Simulation summary

* aqueous-phase ligand substitution [Ni(H2O)6]²⁺ + NO2⁻ → [Ni(NO2)(H2O)4]⁺ + 2 H2O, ligand, in any protonation state: nitrite: ωB97M-V/SMD//B3LYP-D4 with 12 explicit outer waters (remark: this method missed its lab check; the method's mean absolute error on like measurements is 1.8 log units) log10 of the binding constant at 25 °C 2.7, standard Gibbs energy of reaction at 25 °C -15.2 kJ/mol
* pseudomorphic Ru on bare cubic TaN(100): rev-vdW-DF2 (remark: the same calculation in r2SCAN+rVV10 missed its lab check on wetting; a layer relaxed to another structure in this method; includes a change of the substrate itself; a form with a torn or sheared substrate is lower; a soft, vacancy-free slab, unlike the real crystal; the slab's layers can slide, which moves energies by 0.2 eV) energy per atom to add monolayer 3 from the unstrained bulk metal 0.23 eV